Simulation summary

| compound | space group | case | functional | remark | result |
|---|---|---|---|---|---|
| HfTa3C4 | Pm-3m | phosphorus atom occupying a carbon lattice site (next to 2 Hf and 4 Ta), 1 in every 16 substituted | r2SCAN | doubtful | substitution energy 1.83 eV |
| CoNi3Si8 | Pm-3m | neutral cobalt self-interstitial, 24 atoms per supercell, pure elements as reference | PET-OMat-S (machine-learned potential) | - | formation energy -0.10 eV |
| Ta4Nb2AsPC4 | Cm | - | WC | - | density of states within about 0.4 eV of the Fermi level 0.500 states/eV per atom; energy of mixing from Ta2NbPC2 and Ta2NbAsC2 in the Pm structure -0.711 meV/atom |
| CdInGaSe4 | P222 | - | PBEsol | doubtful | static dielectric constant 11.6 |
| HgZnS2 | P3m1 | (11-20) surface plane, 3.9 Å thin film | PBEsol | - | electron affinity 3.86 eV |
| MoSiC2 | R3m | In substituting for Si, 1 in 7 | LDA | - | density of states within about 0.4 eV of the Fermi level 0.444 states/eV per atom |
| wurtzite aluminum monophosphide | - | (10-10) surface plane, 10.1 Å thin film | PBE | - | electron affinity 3.86 eV |
| MgCo2 | P63/mmc | - | r2SCAN | doubtful: it includes the strain energy of another functional's geometry | formation energy 0.01 eV/atom |